Calculated properties

Formula & Symmetry & Case & Method & Remark & Result \\
\hline
boron nitride & No. 42 & neutral N monovacancy, 24-site supercell & LDA & doubtful & net spin moment of the cell 0.435 μB; largest spin moment on one atom 0.017 μB \\
Cd$_{3}$S$_{2}$Te & No. 156 & Bi at the Te position, -3% biaxial strain in the (0001) plane (indexed on the ordered cell), 1 in 4 & LDA & doubtful: the moment doesn't fit the electron count, so bands are partly filled on this k-mesh & net spin moment of the cell 0.666 μB; largest spin moment on one atom 0.173 μB \\
zirconium dioxide & No. 12 & Y at the Zr position (site 2 of 2), 12.5% Y-doped & PBE & - & net spin moment of the cell 1 μB; largest spin moment on one atom 0.409 μB \\
SnSiC$_{2}$ & No. 156 & P at the Si position (site 1 of 3), sublattice concentration 1/9 & PBEsol & doubtful: the moment doesn't fit the electron count, so bands are partly filled on this k-mesh & net spin moment of the cell 0.607 μB; largest spin moment on one atom 0.033 μB \\
hexagonal tungsten(VI) oxide & No. 191 & neutral W monovacancy, 24-site supercell & PBEsol & doubtful: the moment doesn't fit the electron count, so bands are partly filled on this k-mesh & net spin moment of the cell 2.667 μB; largest spin moment on one atom 0.278 μB \\
Cd$_{3}$Se$_{2}$Te & No. 156 & Sb at the Te position, sublattice concentration 1/4 & r²SCAN & doubtful: the moment doesn't fit the electron count, so bands are partly filled on this k-mesh & net spin moment of the cell 0.779 μB; largest spin moment on one atom 0.190 μB \\
Mg$_{2}$SnSiO$_{6}$ & No. 146 & B at the Si position, sublattice concentration 1/4 & r2SCAN+D3(BJ) & - & net spin moment of the cell 1 μB; largest spin moment on one atom 0.234 μB \\
HfZrS$_{2}$Se$_{2}$ & No. 156 & Cl at the S position (next to 3 Hf), +1% biaxial strain in the (0001) plane, 1/8 doping & PBE+D3(BJ) & doubtful & net spin moment of the cell 0.466 μB; largest spin moment on one atom 0.081 μB \\
GaAlN$_{2}$ & No. 156 & Cd at the Al position (site 1 of 2), sublattice concentration 1/8 & LDA & doubtful & net spin moment of the cell 0.369 μB; largest spin moment on one atom 0.110 μB \\
InGaN$_{2}$ & No. 160 & neutral In monovacancy, 28-site supercell & r2SCAN+D4 & - & net spin moment of the cell 3 μB; largest spin moment on one atom 0.638 μB \\
magnesium aluminate & No. 160 & Ge at the Al position (6-fold site), 12.5% Ge-doped & PBEsol & doubtful & net spin moment of the cell 0.438 μB; largest spin moment on one atom 0.155 μB \\
RuGeS & Pmn21 & Mn substituting for Ru, 12.5% Mn & r²SCAN & - & net spin moment of the cell 3 μB; largest spin moment on one atom 3.126 μB \\
Ba$_{2}$TiPbO$_{6}$ & No. 225 & N at the O position, 16.7% N-doped & HSE06 & - & net spin moment of the cell 1 μB; largest spin moment on one atom 0.645 μB \\
Mg$_{2}$GaAl$_{3}$O$_{8}$ & No. 1 & neutral Mg monovacancy (site 2 of 2), 28-site supercell & r2SCAN+D4 & - & net spin moment of the cell 2 μB; largest spin moment on one atom 0.517 μB \\
Ag$_{3}$Cu$_{3}$N$_{2}$ & No. 115 & Cd at the Ag position (site 2 of 2), sublattice concentration 1/12 & PBE & doubtful & net spin moment of the cell 0.088 μB; largest spin moment on one atom 0.010 μB \\
LiC & No. 71 & neutral Li monovacancy, -1% biaxial strain in the (001) plane, 64-atom supercell & PBE & doubtful & net spin moment of the cell 0.924 μB \\